crystalline MoPt deposited on Al$_2$O$_3$, with 2 interfacial O atoms per nm²; DFT (r2SCAN) (remark: a learned potential made the glass; this method failed its lab check); effective work function 4.998 eV
interface of K$_{0.5}$Ag$_{0.5}$Nb$_{0.5}$Sb$_{0.5}$O$_3$ with SrTiO$_3$, pseudomorphic on KTaO$_3$(001); a dielectric-dependent hybrid with spin–orbit coupling; valence-band edge of the first layer above that of the second layer -0.312 eV; theoretical E$_g$(first layer) 4.156 eV; theoretical E$_g$(second layer) 3.371 eV
YNi on GaN(10-10); DFT (r2SCAN); interfacial energy -0.88 J m⁻²
Ti$_{0.6}$Nb$_{0.4}$O$_{2.2}$ on top of InGaAs$_2$; r2SCAN with hybrid band edges (remark: a learned potential made the glass; this method failed its lab check); electron injection barrier 1.382 eV; hole injection barrier 3.10 eV
Ag contact to CdS (0001); r2SCAN with HSE06 band edges (remark: this method failed a lab check: a barrier's change between two contacts on one III–V crystal; this method failed a lab check: a barrier's change between two nitrides or other such compounds on Si or Ge); electron barrier height 0.24 eV; hole barrier height 1.92 eV; vs experiment: Ag on CdS: Schottky barrier for electrons = 0.56 eV (300 K)
interface of Ca$_{0.5}$Pb$_{0.5}$Hf$_{0.75}$Ti$_{0.25}$O$_3$ with BiLuO$_3$, pseudomorphic on LaAl$_{0.25}$Lu$_{0.75}$O$_3$(001); a dielectric-dependent hybrid with spin–orbit coupling (remark: this method failed a lab check: barrier for electrons); conduction-band edge of the second layer above that of the first layer 0.220 eV
MoSi$_2$(110)/Si(001), Cl interstitial at the interface, 1.12×10¹⁴ per cm²; DFT (r2SCAN) (remark: another sort of site lies lower; an idealized interface; this method failed its lab check); segregation energy relative to bulk silicon -2.37 eV; interfacial segregation energy relative to bulk MoSi$_2$ -7.89 eV; dopant energy difference (MoSi$_2$ interior minus Si interior) 5.53 eV; change in the conduction-band Schottky barrier with dopant segregation (doped − undoped) 0.05 eV
TeO$_2$ (101)/AlTaO$_4$ (010) interface; r2SCAN+rVV10; work of separation per unit area 1.15 J m⁻²; minimum distance across the interface d$_{min}$ 1.85 Å; interface dipole -0.57 eV
Pd (111)/NbO$_2$ (101) interface; r2SCAN+rVV10; minimum distance across the interface d$_{min}$ 2.11 Å; interface dipole 1.65 eV
Pt$_2$Si (100) on top of CaSnF$_6$ (01$\bar{1}$2); r2SCAN+rVV10 with HSE06 band edges (remark: this method failed a lab check: a barrier's change between two metals on one substrate); electron barrier height 1.84 eV; hole barrier height 6.13 eV
PdCoO$_2$ (01$\bar{1}$2) on top of SnSe (100) (Pnma); r2SCAN+rVV10 with HSE06 band edges (remark: this method failed a lab check: a barrier's change between two metals on one substrate); electron barrier height 0.66 eV; hole barrier height 0.32 eV
BaPd (010) on top of Mg$_4$Nb$_2$O$_9$ (0001); r2SCAN+rVV10 with HSE06 band edges (remark: this method failed a lab check: a barrier's change between two metals on one substrate); electron barrier height 0.32 eV; hole barrier height 4.93 eV
VSi$_2$ contact to InGaAs$_2$ (001); DFT (r2SCAN); interfacial energy 1.49 J m⁻²
bilayer with Mo$_{0.75}$W$_{0.25}$S$_2$ on top of SiH; HSE06 with r2SCAN's spin-orbit shift; theoretical E$_g$(bottom layer) 2.907 eV; theoretical E$_g$(top layer) 2.064 eV
MoSi$_2$ contact to O-terminated diamond (110); DFT (r2SCAN); interfacial energy -2.28 J m⁻²
Sm on Ga2AsSb(001); r2SCAN with HSE06 band edges (remark: this method failed a lab check: a barrier's change between two contacts on one III–V crystal; this method failed a lab check: a barrier's change between two nitrides or other such compounds on Si or Ge; 4f levels left out); electron barrier height -0.29 eV; hole barrier height 0.70 eV